At the PBEsol level, Ru/Ag(100), single adatom at a close-packed step (remark: the adatom is metastable, as it's lower once it enters or rearranges the surface) shows an adsorption energy difference between the foot of the step and the terrace (step minus terrace, negative if the step is favored) of -0.488 eV.
At the r2SCAN level, an extra O atom in amorphous Ni50Zr50 (mean over cells) (remark: not checked against measurements; a learned potential made the glass) shows a zero-point correction to the activation energy of permeation (from triplet O2 gas) of 0.00 eV.